Simulation summary

We ran r2SCAN on interstitial Au in amorphous Ru$_{50}$Ti$_{50}$ (largest-void insertion with ionic relaxation, mean of the per-site values) (remark: not checked against measurements; a learned potential made the glass) and found that its dissolution energy relative to bulk Au is 0.07 eV.
When a freestanding 0.33-nm-thick (101)-oriented thin film of Pt$_2$Si [I4/mmm, #139] (slab of 3 atomic layers cleaved to leave Pt 0.82 Å above the underlying Si plane on each face) is calculated with r2SCAN (remark: not checked against measurements), the energy per atom relative to the bulk crystal at 0 K is 0.937 eV/atom and the (E − E$_{bulk}$)/A at 0 K (A the nominal surface area) is 1.60 J/m².
When the reaction CH3OH* → CH2OH* + H* on Ru(10-15) precovered with 2.2 tmm per nm² (1.35 nm² cell, tmm: trimethylenemethane) is calculated with rev-vdW-DF2 (remark: this method missed its lab check on clean surfaces' barriers; the layer has a lower arrangement that the search missed; the barrier may be far too high, as the path may not begin at the reactant's lowest pose; counts from the reactant's rearranged layer; the top may be too high, as its layer is in a higher form than the reactant's; the search may have missed a lower arrangement of the layer; any barrier to entering the layer is left out), the apparent activation barrier, referenced to the gas-phase reactant is -0.17 eV.
When a pair made of zinc substituting for aluminum and zinc substituting for aluminum in corundum (Al$_2$O$_3$) (charge -1, spin 1/2, about C1 symmetry, nucleus: O with 3 Al at 1.83 to 1.96 Å and 1 Zn at 2.14 Å, 2.48 Å from the atom with the most spin) is calculated with PBEsol on HSE06 geometries (remark: HSE06, which gave the structure, may spread the hole too far), the isotropic ¹⁷O hyperfine constant A$_{iso}$ is -14.5 MHz, the anisotropic ¹⁷O hyperfine coupling constant b (A∥ = a + 2b) is -19.7 MHz, the electric quadrupole interaction constant eQV_zz/h of O-17 is 1.87 MHz and the Voronoi spin population of the atom is 0.123 electrons.
When gaseous RuCl2Br2 (name: dibromodichlororuthenium) is calculated with G0W0@ωB97X-D3(BJ)//ωB97X-D3(BJ) (remark: not checked against measurements), the ionization energy of occupied level 13, counted from the highest, degenerate levels grouped is 25.3 eV.
When a surface N atom (bonded to 2 H and 2 Si; donating 2 H bonds to N; 1.4 Å below the adsorbate-free surface's top heavy atom) beside the adsorbed product of the step N-H* + TaCl5 → N-TaCl4* + HCl on β-Si3N4(0001) with 6.0 NH2 and 6.0 NH per nm² (coverage 0.67 per nm²) is calculated with PBEsol ΔSCF on r2SCAN+rVV10 geometries (remark: its lab check passed, but had no case like this; the product may have lower forms), the N 1s binding energy (referenced to the vacuum level of the adsorbate-free surface, calibrated to one measured line) is 402.94 eV and the N 1s BE shift from the substrate signal is 2.39 eV.
When N$_2$O* dissociation to NO* + N* on PF$_3$/Rh(111) with 3.0 PF$_3$ species/nm² (simulation cell of 1.01 nm² in the surface plane) is calculated with harmonic transition-state theory on rev-vdW-DF2 (remark: this method missed its lab check on clean surfaces' barriers; the saddle is mainly another motion than the bond's breaking), the log10(k$_f$/s⁻¹) at 200 °C is 10.8, the log10(k$_f$/s⁻¹) at 300 °C is 11.1, the log10(k$_f$/s⁻¹) at 400 °C is 11.2, the log10 k$_b$ (s⁻¹ per site, unit coverages) at 300 °C is -4.5 and the log10 of the unblocked reaction probability per gas-surface encounter at 300 °C (no blocking by the layer) is -0.2.
When a lattice As atom given an initial recoil energy in AlAs [F-43m, #216] (single 29.7 eV recoil along [-0.2 -1 -0.57] in a 144-atom cell at 0 K, 4-fold Al coordination, launched 29° from the vector to a bonded neighbour, initial line of flight passing 1.2 Å from the Al atom 2.1 Å ahead) is calculated with r2SCAN molecular dynamics, the excess potential energy over the defect-free crystal at t = 59.87 fs is 15.55 eV, the excess potential energy over the defect-free crystal at t = 88.84 fs is 19.44 eV, the excess potential energy over the defect-free crystal at t = 135.83 fs is 23.29 eV, the excess potential energy over the defect-free crystal at t = 201.09 fs is 21.94 eV, the excess potential energy over the defect-free crystal at t = 303.67 fs is 19.85 eV and the excess potential energy over the defect-free crystal at t = 452.09 fs is 18.01 eV.
We ran r2SCAN on a Ga atom (bonded to 5 O; 3.96 Å from the defect) (the higher in coupling of 2 such) at an O vacancy (charge +2; the missing O was bonded to 4 In; nearest metals In at 2.2 Å, In at 2.4 Å, In at 2.6 Å, In at 2.7 Å and In at 3.5 Å) in In-Ga-O in the amorphous phase (In:Ga at. ratio 2:1) (remark: such values missed their lab check; a learned potential made the glass) and found that its NQCC C_Q for Ga-71 is -17.7 MHz and its EFG asymmetry parameter η is 0.41.
We ran HSE06 on a pair made of hafnium substituting for aluminum and oxygen substituting for nitrogen in AlN (charge -1, spin 1/2, about Cs symmetry, nucleus: Al with 4 N at 1.86 to 1.90 Å, 3.32 Å from the atom with the most spin, mean of 2 alike) (remark: the isotropic part lacks core polarization) and found that its smallest-magnitude principal component of A(²⁷Al) is 25.5 MHz, its intermediate-magnitude principal value of the ²⁷Al hyperfine tensor is 25.8 MHz and its largest-magnitude principal component of A(²⁷Al) is 30.3 MHz.
When a bilayer of H-MoSeTe (Se-Mo-Te from the bottom) in AbA BcB stacking (registry given bottom first, anions in caps) is calculated with r2SCAN+rVV10 (remark: not checked against measurements), the E$_{VBM}$(Γ) − E$_{vac}$ (top side) is -4.369 eV, the layer-projected weight of the valence band maximum (VBM) on layer 1 from the bottom is 80 %, the layer-projected weight of the valence band maximum (VBM) on layer 2 from the bottom is 20 %, the E$_{CBM}$(K) − E$_{vac}$ (top side) is -3.578 eV, the projected weight of the lowest-energy conduction band state on layer 1 from the bottom is 0.00 % and the projected weight of the lowest-energy conduction band state on layer 2 from the bottom is 100 %.
We ran r2SCAN on HSE06 geometries on chromium substituting for titanium in tetragonal SrTiO$_3$ (charge state -1, total spin 3/2, approximate point group C1) (remark: some of the distortion may be the host's own; its structure isn't quite that of the measured centre) and found that its combined contribution of all chromium atoms to the net spin magnetisation is 2.66 electrons, its combined contribution of all oxygen atoms to the net spin magnetisation is 0.18 electrons, its combined contribution of all strontium atoms to the net spin magnetisation is 0.01 electrons and its combined contribution of all titanium atoms to the net spin magnetisation is 0.16 electrons.
When a pair made of a substitutional bismuth dopant and a silicon interstitial in Si (charge 0, spin 1/2, about Cs symmetry, nucleus: Si with 3 Si at 2.29 to 2.34 Å and 1 Bi at 2.53 Å, part of the defect, 2.53 Å from the atom with the most spin) is calculated with HSE06, the Voronoi spin population of the atom is 0.006 electrons, the s-projected spin magnetization within the atom's PAW sphere is -0.001 electrons, the l = 1 component of the spin population in the atom's PAW sphere is -0.002 electrons and the atomic d spin population ρ$_d$ (PAW sphere) is 0.002 electrons.
When the aqueous [WO$_2$Cl(OH)$_3$]²⁻/[WOCl(OH)$_4$]²⁻ redox pair with addition of one H⁺ is calculated with ωB97M-V/C-PCM//B3LYP-D4 with no outer waters (remark: the same calculation in ωB97M-V/SMD missed its lab check), the standard reduction potential vs. SHE is -0.65 V.
We ran r2SCAN on HSE06 geometries on a tungsten interstitial defect in GaAs (charge +3, spin 3/2, about Td symmetry, nucleus: W with 4 Ga at 2.69 to 2.70 Å and 6 As at 2.80 to 2.81 Å, part of the defect and with the most spin) and found that its Voronoi spin population of the atom is 2.022 electrons.
When the nearest metal to an H on metal at an O vacancy holding two H (charge +2) in amorphous In-Ga-Zn-O (In:Ga:Zn = 1:3:2) is calculated with HSE06 ΔSCF on r2SCAN geometries (remark: not checked against measurements; a learned potential made the glass; without the cell's charged background, about 0.2 eV higher per unit of positive charge; some sites include a lasting rearrangement of the glass), the Ga 2p XPS binding-energy shift from the element's average in the defect-free film (mean over 7 Ga-occupied sites) is 0.46 eV, the minimum Ga 2p core-level shift (CLS) across 7 Ga sites, referenced to the mean Ga binding energy in the defect-free film is -0.21 eV and the Ga 2p chemical shift with respect to the average Ga 2p binding energy in the defect-free film, highest of 7 sites where that atom is gallium is 0.90 eV.
When gaseous CHF2Cl (name: chlorodifluoromethane) is calculated with binary-encounter-Bethe (BEB) theory on G0W0 levels//ωB97X-D3(BJ) (remark: not checked against measurements), the 200 eV total electron ionisation (EI) cross-section is 6.32 Å², the 500 eV total electron ionisation (EI) cross-section is 3.97 Å² and the 1000 eV total electron ionisation (EI) cross-section is 2.47 Å².
We ran r2SCAN molecular dynamics on one impact of a neutral 25 eV Ar atom on hydroxylated monoclinic HfO2(001), with 7.6 bridging OH per nm², after adding 7.6 HF per nm² (incident along the normal, aimed at a point 0.1 Å from the highest Hf atom, on a line that passes 0.70 Å from F at the top and 1.99 Å from H at the top, slab at 0 K) (remark: not checked against measurements; a longer run might end differently; one trajectory, not a mean) and found that its count of broken slab bonds among the remaining atoms after relaxation is 1 and its N$_{new}$, new bonds in the slab between remaining atoms after relaxing is 0.00.
When OH on clean InAs(110) (adsorbed without dissociation, 0.64/nm²) is calculated with RPBE-D3//r2SCAN+rVV10 (remark: the same calculation in r2SCAN+rVV10 missed its lab check), the E$_{ads}$ (negative for stable adsorption) is -2.08 eV.
We ran PBEsol (partly with r2SCAN force constants) + T-matrix and Boltzmann transport on silicon substituting for indium in InN (+1 charge state, excluding phonon scattering by free carriers, isotropic average) (remark: the same calculation in r2SCAN missed its lab check on dopants that give free carriers; the defect's scattering is probably a little low; the host's gap nearly or wholly closes in this functional) and found that its critical defect concentration for a 10% drop in κ$_L$ at room temperature is 6.1e+18 cm^-3 and its critical defect concentration for a 50% drop in κ$_L$ at room temperature is 1.1e+20 cm^-3.
When single cadmium adatom on suspended monolayer HfS$_2$ (1T polytype) without defects (as-landed position, N$_{sheet}$ = 48 with PBC) is calculated with r2SCAN+rVV10, the energy of the highest occupied state referenced to the atom-side vacuum level is -5.63 eV and the LUMO level, with the atom-side vacuum level as zero is -5.04 eV.
We ran LAK with a full core hole on r2SCAN geometries on an O atom (of a hydroxyl; neighbours Ga at 1.88 Å (which has 4 O), Zn at 2.07 Å (5 O), Zn at 2.27 Å (5 O); H at 1.001 Å; 1.0 Å from the defect) at interstitial H (charge +1; as a hydroxyl; nearest metals Ga at 2.2 Å, Zn at 2.4 Å, Zn at 2.5 Å, Zn at 2.6 Å and Ga at 2.7 Å) in Ga-Zn-O in the amorphous phase (Ga:Zn at. ratio 1:1) (broadened by 1 eV, energy scale aligned to the experimental peak of ZnO) (remark: such values missed their lab check; a learned potential made the glass) and found that its O K-edge absorption threshold (taken at a cross-section of 0.25 Mb) is 534.11 eV, its normalized first moment of the O K-edge XAS spectrum over 528–548 eV is 539.46 eV and its oxygen K-shell absorption peak energy E$_p$ (only peak) is 537.7 eV.
When an O vacancy with 2 N in place of 2 O beside it near the interface of monoclinic HfO2(001) on amorphous SiO2 (0.7 Å into the monoclinic HfO2 from interface 1) is calculated with HSE06 (remark: one site in one model; the defect moves or rebonds away from this site; includes a wider rearrangement of the stack; this method missed its lab check), the (-1/-2) charge transition level above the VBM of monoclinic HfO$_2$ is 4.88 eV.
When gaseous ZnCl(iPr-amd) (name: chloro(N,N'-diisopropylacetamidinato)zinc) is calculated with binary-encounter-Bethe (BEB) theory on G0W0 levels//ωB97X-D3(BJ) (remark: not checked against measurements), the 10 eV total electron ionisation (EI) cross-section is 0.313 Å², the 12 eV total electron ionisation (EI) cross-section is 1.21 Å², the 15 eV total electron ionisation (EI) cross-section is 4.32 Å², the 20 eV total electron ionisation (EI) cross-section is 11.2 Å², the 30 eV total electron ionisation (EI) cross-section is 21.4 Å² and the 50 eV total electron ionisation (EI) cross-section is 30.1 Å².
When interstitial H in amorphous In-Ga-Zn-O with an In:Ga:Zn atomic ratio of 10:1:1 (177-atom cell, configuration 4) is calculated with HSE06 + transition-state theory with r2SCAN prefactors (remark: a learned potential made the glass; the activation energy is too high, to judge by measurements), the base-10 logarithm of the defect diffusivity in cm²/s at 100 °C in the +1 charge state is -20.9, the base-10 logarithm of the defect diffusivity in cm²/s at 200 °C in the +1 charge state is -17.0 and the base-10 logarithm of the defect diffusivity in cm²/s at 300 °C in the +1 charge state is -14.4.
When the reaction Sc(cyclo[CCHCHCHCH])Cp2* → ScCp2* + cyclo[CCHCHCHCH]* on Sc/Si-terminated ScSi(010) (axes c < a < b) is calculated with RPBE//rev-vdW-DF2 (remark: this method puts whole depositions too far uphill; an adsorbate's ring lies on the surface, and has nearly left its metal), the reaction energy with each species adsorbed separately is -0.25 eV.
When the band of the O-H stretch of weakly hydrogen-bonded OH bonded to Si (3 modes per cell) at the reacting site before the step La-O-H* + HfCl4 → La-O-HfCl3* + HCl (earlier: LaCp3 binds at O-H and loses Cp as CpH, then H2O replaces the grafted group's Cp with OH, releasing CpH (twice)) on α-cristobalite SiO$_2$(101) with a single-silanol density of 4.9 nm⁻² (lateral cell size 1.6 nm²) is calculated with r2SCAN+rVV10 (remark: such values missed their lab check in r2SCAN+rVV10; other bonds also changed, which the equation doesn't show; rough for a hydrogen-bonded group), the Morse-estimated fundamental ν$_{01}$ is 3569 cm-1.
We ran HSE06 ΔSCF on r2SCAN+rVV10 geometries on a surface Zn atom (bonded to 3 S, and to N of the adsorbate; 0.2 Å below the adsorbate-free surface's top heavy atom) beside intact adsorbed pyridine on bare zinc-blende ZnS(110) (0.82 nm⁻² coverage) (remark: its lab check passed, but had no case like this; its calibration, in a metal, may not carry over) and found that its Zn 2p3/2 binding energy (referenced to the vacuum level of the adsorbate-free surface, calibrated to one measured line) is 1027.08 eV.
When the antipolar Pbca phase of HfO$_2$ with 3.12% cation-site Sc and 1.56% anion-site H substitution (stress-free, Hf$_{31}$ScO$_{63}$H SQS supercell, one configuration) is calculated with r2SCAN+rVV10, the volume per cation is 32.85 Å3.
We ran ωB97M-V with measured sublimation enthalpies on the reaction WF$_6$(g) + 3/2 SiH$_4$(g) → W(s) + 3/2 SiF$_4$(g) + 3 H$_2$(g) (remark: this method missed its lab check) and found that its enthalpy of reaction at 298 K is -6.28 eV.
We ran rev-vdW-DF2 on I* on Ir(111) in the presence of 2.5 adsorbed Me-amd per nm² (1.61 nm² cell, Me-amd: N,N'-dimethylacetamidinate) (remark: this method missed its lab check on clean surfaces; the clean surface's cell may differ in width) and found that its coverage-induced change in adsorption energy from the clean surface (positive if weaker) is 0.15 eV.
When a pair made of fluorine substituting for oxygen and a magnesium vacancy in MgO (charge 0, spin 1/2, about C4v symmetry, nucleus: O with 5 Mg at 2.14 to 2.23 Å, with the most spin) is calculated with DD-PBE0 on HSE06 geometries (remark: HSE06, which gave the structure, may spread the hole too far), the isotropic ¹⁷O hyperfine constant A$_{iso}$ is -53.2 MHz, the anisotropic ¹⁷O hyperfine coupling constant b (A∥ = a + 2b) is -125 MHz, the electric quadrupole interaction constant eQV_zz/h of O-17 is -15.9 MHz and the Voronoi spin population of the atom is 0.849 electrons.